Simulation summary

the aqueous cleavage of the Y-O bond of YF2(H2O)-OY(OH)2(H2O) (a cluster model of Y2O3) by HF, 3 further explicit waters, etchant at 1 mol/L, a path on which the metal first binds the new group / PBE0-D3(BJ)/SMD//B3LYP-D4 (remark: this method missed its lab check; includes the metal's uptake of water; the metal may hold too few waters; forms with a further bridge, which can be much lower, were left out) / Gibbs free energy of the intermediate (bond intact, new non-water ligand on the metal) relative to the separated reactants at 25 °C: -102.3 kJ/mol / Gibbs free energy of TS2 (Y–O bond cleavage) relative to the separated reactants at 25 °C: -77.8 kJ/mol
oxidation of the In–As bond in the InAs cluster model InCl2(H2O)-AsH2 by H2O2 in aqueous solution, reactants plus 3 explicit H2O, etchant conc. 1 M, multistep oxidative route / ωB97M-V/C-PCM//B3LYP-D4 (remark: this method missed its lab check; includes the metal's uptake of water; the metal may hold too few waters) / Gibbs energy of the intermediate relative to the separated reactants (with the bond whole and no new group other than water on the metal after the oxidant has split, 25 °C): -260.7 kJ/mol